Calculated properties

PET-MAD-S 1.6 (machine-learned potential) run on Ag2LaPtGa (space group No. 107) finished: formation energy = -0.60 eV per atom